Computed values

DFT-r2SCAN gives a sheet of BiSb3Se6 an electron affinity of 4.89 eV.